First-principles data

Crystal & Symmetry & System & Method & Remark & Binding energy of the solute–vacancy pair (positive values mean binding) [eV] \\
\hline
RhSi & Pnma & Ga migration by the vacancy mechanism, on Si's site, paired with a vacancy of Si, axes b < a < c & PBEsol on r²SCAN geometries & not checked against measurements & 0.07 \\
RuTi & Pm3̄m & In diffusion via vacancies, substituting for Ti, as a complex with a vacant Ti site & r²SCAN & not checked against measurements & -0.09 \\
ZrSi₂ & Cmcm & Ni diffusion via vacancies, Si-site substitution with a V_Si partner, c < a < b setting & r²SCAN & not checked against measurements & -0.24 \\
W₂C & P3̄1m & Re diffusion via vacancies, substituting for W, as a complex with a vacant W site & optB86b-vdW on r²SCAN geometries & not checked against measurements & 0.23 \\
Ni₃Si & Pm3̄m & Co diffusion via vacancies, substituting for Ni, as a complex with a vacant Ni site & PBEsol on r²SCAN geometries & not checked against measurements & 0.03 \\
TiSi₂ & Fddd & Cd diffusion via vacancies, occupying the Si lattice site, associated with a missing Si atom, lattice constants in the order c > b > a & RPBE on r²SCAN geometries & not checked against measurements & 0.54 \\
Mo3Al & Pm-3n & Zr migration by the vacancy mechanism, on Mo's site, paired with a vacancy of Mo & RPBE on r²SCAN geometries & not checked against measurements & 0.66 \\
MoP & P6̄m2 & Os diffusion via vacancies, substituting for P, as a complex with a vacant P site & PBEsol on r²SCAN geometries & not checked against measurements; the host rearranges differently round the pair and the lone vacancy & 1.04 \\